Computed values

amorphous SiO2 with a surface OH density of 4.1 nm⁻², band of the antisymmetric C-H stretch of CH3 bonded to C (2 modes per cell) at the reacting site before the step O-H* + O-Ru(EtCp)* → (O)2Ru* + EtCpH (earlier: Ru(EtCp)(dmpd) binds at O-H and loses dmpd as Hdmpd; dmpd = 2,4-dimethylpentadienyl), supercell cross-section 1.5 nm² by r2SCAN+rVV10 (remark: such values missed their lab check in r2SCAN+rVV10; one small patch, and a learned potential made the glass) → harmonic wavenumber (intensity-weighted mean) 3101 cm-1, anharmonic wavenumber (Morse estimate) 2974 cm-1, harmonic wavenumber with D in place of H 2296 cm-1